Simulation summary

rhombohedral ordered Mg$_{0.2}$Cd$_{0.4}$Zn$_{0.4}$Se (R3m), neutral selenium interstitial, vs. pure elements, 40 atoms/cell
functional: HSE06
remark: doubtful: it includes the strain energy of another functional's geometry
defect formation energy: 1.64 eV

trigonal Ta$_2$WAlC$_2$ (P3m1), neutral tungsten-site vacancy (6-fold site), 48 atoms/cell
functional: HSE06
density of states within about 0.4 eV of the Fermi level: 0.196 states/eV per atom